[PET-MAD-S 1.6+D3(BJ) (machine-learned potential)] MoTeSe (space group C2/m), sheet, 1 layer: enthalpy of formation = -0.4 eV atom⁻¹